First-principles data

An ordered monolayer of the phosphonic acid C18H39O3P (R-PO(OH)2 → RPO3H* + ½ H2, R = octadecyl) on bare β-Mo2N(001) (3.69 molecules per nm², 2 per cell) was studied in optB88-vdW on rev-vdW-DF2 geometries (remark: not checked against measurements; r2SCAN+rVV10's magnetism here may be an artefact; noisy by about 0.05 eV), where its substrate work function before coating equals 4.15 eV.
An O atom (bonded to 1 In and 2 Zn; 3.11 Å from the defect) at interstitial H (charge -1; as H on metal; nearest metals Zn at 1.7 Å, Zn at 1.8 Å, Zn at 1.9 Å, Ga at 3.5 Å and In at 3.5 Å) in amorphous In-Ga-Zn oxide (In:Ga:Zn = 2:1:3) was studied in DFT (r2SCAN) (remark: not checked against measurements; a learned potential made the glass; usually not the lowest form at this charge; includes a lasting rearrangement of the glass; without the cell's charged background, about 0.2 eV higher per unit of positive charge; with the core hole its sign may differ), where its initial-state chemical shift of the O 1s binding energy from its mean in the defect-free film equals -0.46 eV and its initial-state oxygen 1s core-electron binding energy minus that of the same atom without the defect equals -0.18 eV.
Within r2SCAN+rVV10//rev-vdW-DF2, the reaction Ni(dmap)2* → Ni(CH3N(CH3)CH2C(CH3)O)(dmap)* + H* on Ni(111) (dmap: 1-dimethylamino-2-propoxide) (remark: this method puts whole depositions too far uphill) is found to have a reaction energy relative to isolated adsorbed species, without coadsorbate interactions of -0.34 eV.
Within DFT (r2SCAN), Gd_Al in ordered Ga0.25Al0.75P in P-43m, cubic (an ordered alloy) is found to have a gadolinium Bader net charge at a total defect charge of 0 of 1.71 e.
The reaction O-Hf(NEt2)3* + H → O-Hf(NEt2)2* + HNEt2 (ligand's removal by a hydrogen atom; following O-H* + Hf(NEt2)4 → O-Hf(NEt2)3* + HNEt2; the grafted Hf is bonded to one O and one OH of the surface) on α-cristobalite SiO2(101) with 4.9 Q3 silanols (single Si-OH) per nm² (1.63 nm² cell) was studied in transition-state theory on ωB97M-V//r2SCAN+rVV10 (remark: not checked against measurements; a lower path may exist), where its log10 of the reaction rate per free site in s⁻¹ from the gas at 1 Torr and 100 °C equals -1.4, its log10 of the reaction rate per free site in s⁻¹ from the gas at 1 Torr and 200 °C equals 0.0, its log10 of the reaction rate per free site in s⁻¹ from the gas at 1 Torr and 300 °C equals 0.9 and its log10 of the reaction rate per free site in s⁻¹ from the gas at 1 Torr and 400 °C equals 1.5.
The nearest metal to an H on metal at an O vacancy holding one H (charge +1) in a-InGaO (In:Ga = 2:1) was studied in LAK ΔSCF on r2SCAN geometries (remark: not checked against measurements; a learned potential made the glass; some sites include a lasting rearrangement of the glass), where its In 3d binding energy shift scatter (1σ, 10 sites where the selected atom is In) equals 0.25 eV.
The Mn_Ga–S_N complex in wurtzite GaN (net spin 3 μB at charge +2 and 4 μB at charge +1) was studied in HSE06 + one-dimensional multiphonon theory (remark: the pair isn't bound at some charges; such values missed their lab check badly, and real capture can be far faster), where its σp(T = 300 K) for direct multiphonon capture of a hole at a defect of charge +1 equals 1.3e-17 cm², its σp(T = 150 K) for direct multiphonon capture of a hole at a defect of charge +1 equals 2.7e-18 cm², its σp(T = 450 K) for direct multiphonon capture of a hole at a defect of charge +1 equals 2.5e-17 cm², its Cp (300 K, direct multiphonon capture, defect charge q = +1 before capture) equals 1.3e-10 cm³/s and its apparent activation energy Eσ for hole capture at charge +1, from the cross-section near 300 K equals 0.05 eV.
Within harmonic transition-state theory on optB88-vdW//rev-vdW-DF2, the reaction Ir(EtCp)(cod)* → Ir(cod)* + (EtCp)* on Ir(111) precovered with 3.7 CO per nm² (1.61 nm² cell, cod: 1,5-cyclooctadiene) (remark: the same calculation in rev-vdW-DF2 missed its lab check on clean surfaces' barriers; the barrier may be too high, as the path starts above the reactants' lowest state; DFT didn't follow the whole path; may be too fast, as any rise to the separated fragments isn't counted) is found to have a log10 of the forward rate constant in s⁻¹ at 200 °C of 1.0, a log10 of the forward rate constant in s⁻¹ at 300 °C of 3.1 and a log10 of the forward rate constant in s⁻¹ at 400 °C of 4.6.
Within r2SCAN molecular dynamics, a primary S recoil in S2W (2H polytype, bonded to 3 W, 168-atom cell at 0 K, at r2SCAN+rVV10's lattice, kicked about 3° off [11-20], 47° from pointing at a bonded neighbour, on a line that passes 0.2 Å from the S atom 3.2 Å ahead, one trajectory after a recoil of 24.8 eV) is found to have a potential energy relative to the perfect crystal at 39.26 fs of 13.81 eV, a potential energy relative to the perfect crystal at 58.48 fs of 18.83 eV, a potential energy relative to the perfect crystal at 89.48 fs of 20.08 eV, a potential energy relative to the perfect crystal at 131.27 fs of 17.47 eV, a potential energy relative to the perfect crystal at 198.7 fs of 16.08 eV and a potential energy relative to the perfect crystal at 294.83 fs of 15.45 eV.
Within harmonic transition-state theory on r2SCAN+rVV10//rev-vdW-DF2, the reaction Al(C2H5)2(dmap)* → Al(C2H5)(dmap)* + C2H5* on Al/Cu-terminated θ-CuAl2(101) (dmap: 1-dimethylamino-2-propoxide) (remark: the same calculation in rev-vdW-DF2 missed its lab check on barriers) is found to have a log10 of the forward rate constant in s⁻¹ at 200 °C of 6.2, a log10 of the forward rate constant in s⁻¹ at 300 °C of 7.3, a log10 of the forward rate constant in s⁻¹ at 400 °C of 8.1, a log10 of the reverse rate constant in s⁻¹ at 300 °C, per site at unit coverages of 0.9 and a common logarithm of the reaction probability per molecule striking the surface from the gas at 300 °C of 0.0.
vacancy-compensated Ga-doped Pca2₁ ZrO2, Ga on 6.25% of cation sites and vacancies on 1.56% of O sites ((001) film at 0% biaxial strain, one quasi-random Zr30Ga2O63 cell, uniform polarization reversal with the polar and spacer layers swapping roles) was studied in r2SCAN+rVV10 (remark: not checked against measurements), where its ΔEsw (switching barrier) equals 26.0 meV per formula unit, its end-point energy difference of the switching path (final minus initial) at fixed dopant arrangement equals 21.2 meV per formula unit and its Ps along c (ΔP/2) equals 41.7 μC/cm2.
Within PBEsol ΔSCF on HSE06 geometries, a Si atom (bonded to 1 H at 1.70 Å and 4 Si at 2.33 to 2.53 Å; bonded to the added H; 7.9 Å into the Si from the interface) at interstitial H (charge -1; 8.5 Å into the Si from the interface) in a stack of SiO2 on (111) silicon (remark: atoms' shifts narrowly missed their lab check; one small model of the interface; the frozen core made Si's shifts 12% too large in test molecules) is found to have a binding-energy shift of the Si 2p photoemission line from its mean position in the defect-free Si interior of -0.47 eV, an initial-state Si 2p CLS vs. the mean line of the defect-free Si interior of -0.49 eV and a core-hole relaxation contribution to the Si 2p photoelectron binding-energy shift, with zero at the mean line inside the defect-free silicon of 0.02 eV.
gaseous WO(GeH2Cl)Cl3 was studied in ωB97X-D3(BJ), where its μ_tot equals 1.52 D.
Hf_Mo in MoP in P-6m2, hexagonal was studied in optB86b-vdW on r2SCAN geometries (remark: not checked against measurements), where its defect formation energy of dissolved Hf, chemical potentials fixed by bulk Hf and bulk Mo equals -0.64 eV.
Within DD-PBE0 on r2SCAN geometries, an extra Ni atom in amorphous Y2O3 (Fermi level at mid-gap) (remark: not checked against measurements; a learned potential made the glass) is found to have a q of the most stable charge state of 1 e.
Within ωB97X-D3(BJ), gaseous Mg(NHMe)(NEtMe) (name: (ethylmethylamido)(methylamido)magnesium) is found to have a smallest magnesium–nitrogen internuclear separation (central atom to ligand) of 1.895 Å, a largest Mg–N separation between centre and ligand of 1.902 Å and a nitrogen–magnesium–nitrogen angle of 177 °.
A Zn atom (neighbours O at 1.87, 1.88 and 1.99 Å; nearest metal Zn at 2.84 Å; 2.83 Å from the defect) at an O vacancy (charge +2; the missing O was bonded to 2 Ga and 1 Zn; nearest metals Zn at 2.8 Å, Ga at 2.9 Å, Ga at 3.0 Å, Zn at 3.0 Å and Ga at 3.3 Å) in a-GaZnO (Ga:Zn = 1:2) was studied in HSE06 ΔSCF on r2SCAN geometries (remark: not checked against measurements; a learned potential made the glass; includes a lasting rearrangement of the glass; without the cell's charged background, about 0.2 eV higher per unit of positive charge), where its Zn 2p core-level shift (CLS) from the mean Zn binding energy in the pristine film equals 0.76 eV.
The band of the torsion of CH3 bonded to C (the lower in wavenumber of 2 such; one mode per cell) at the reacting site after the step SiH3(NiPr2) → SiH3* + NiPr2* on bare (0001)-oriented Ru (1.0 nm² cell) was studied in rev-vdW-DF2 (remark: such values missed their lab check in r2SCAN+rVV10; the product may have lower forms), where its harmonic vibrational wavenumber ν̃ equals 307 cm⁻¹.
Within DFT (r2SCAN), an ordered alloy with carbon at a site fraction x = 1/16 on the germanium sublattice of Ge in Fd-3m, cubic (neutral Ge15C cell of symmetry F-43m, in shear on (111) along [11-2], other stresses relaxed) is found to have a relative volume change at 1.4% shear strain of 0.1 %, a relative volume change at 3.5% shear strain of 0.1 %, a relative volume change at 7% shear strain of 0.1 %, a relative volume change at 10.5% shear strain of -0.1 %, a relative volume change at 14% shear strain of -0.3 % and a relative volume change at 17.5% shear strain of -0.5 %.
The S_C–V_Si complex in 4H-CSi (4H polytype, charge -2, Cs symmetry) was studied in DFT (r2SCAN), where its mean S–Si distance (defect S to 3 Si neighbours) equals 2.175 Å and its net μ_spin equals 0 μ_B.
An O atom (bonded to 2 In and 1 Ga; 3.83 Å from the defect) at an O vacancy holding one H (charge -1; as H on metal; the missing O was bonded to 3 Ga; nearest metals Ga at 2.0 Å, Ga at 2.0 Å, Ga at 2.6 Å, In at 3.2 Å and Ga at 3.3 Å) in a-InGaO (In:Ga = 1:2) was studied in HSE06 on r2SCAN geometries (remark: such values missed their lab check; a learned potential made the glass; metals trap two of the electrons, and in HSE06 such forms are almost never as stable as charge +1), where its NQCC C_Q for ¹⁷O equals 5.24 MHz.
An O atom (bonded to 3 Ga; 3.34 Å from the defect) at interstitial H (charge -1; as H on metal; nearest metals Ga at 1.6 Å, Zn at 2.7 Å, Ga at 3.1 Å, Ga at 3.2 Å and Zn at 3.3 Å) in amorphous In-Ga-Zn oxide (In:Ga:Zn = 1:4:1) was studied in LAK on r2SCAN geometries (remark: such values missed their lab check; a learned potential made the glass; usually not the lowest form at this charge), where its NQCC C_Q for ¹⁷O equals 4.88 MHz.
Zr at the Σ5 (310)[001] symmetric tilt grain boundary in fcc Al (one solute atom per 1.01 nm²) was studied in DFT (r2SCAN) (remark: not checked against measurements; may depend on the cell's size), where its E_seg^FS (substitutional site in bulk Al → most stable site on either fracture surface, negative = bound) equals 0.16 eV.
the reaction Rh(C2H4)2(acac)* → Rh(C2H4)2* + acac* on Rh(211) precovered with 1.7 acac per nm² (1.78 nm² cell, acac: acetylacetonate) was studied in optB88-vdW//rev-vdW-DF2 (remark: the same calculation in rev-vdW-DF2 missed its lab check on clean surfaces' barriers; a lower path may have been missed; DFT didn't follow the whole path), where its ETS − EIS, with the adsorbed reactant as initial state equals 0.67 eV.